the MnP-type RhSb (001) surface (12.6 Å film) was studied in r²SCAN+SOC, where its density of states within about 0.2 eV of the Fermi level equals 0.396 states/eV per atom.